Simulation summary

When La3SO3 (space group R-3, rhombohedral) is calculated with GW (G0W0@HSE06), the calculated VBM–CBM gap is 1.5 eV.
We ran GGA-PBEsol on Fe on the Pt site in PtHfSi (space group Pnma, orthorhombic) (1/8 substitution) (remark: doubtful) and found that its substitution energy E_sub is 1.1 eV.
When Hf on the Mo site in Mo2NbSi6 (space group C222, orthorhombic) (1/8 substitution) is calculated with r2SCAN meta-GGA, the substitution energy E_sub is 0.1 eV.
When Br substituting for S (site 1 of 2) in Ag2Ga2S3Te (space group C2) (1 in 12) is calculated with r2SCAN meta-GGA, the calculated largest gap near E_F is 1.108 eV and the calculated HOMO-LUMO gap is 0.000 eV.